DFT results

| compound | space group | method | volume [Å3/atom] |
|---|---|---|---|
| CsCl-type CoAl | - | PBEsol | 11.2 |
| Bi4TeSe5 | Cm | r2SCAN+D3(BJ) | 30.1 |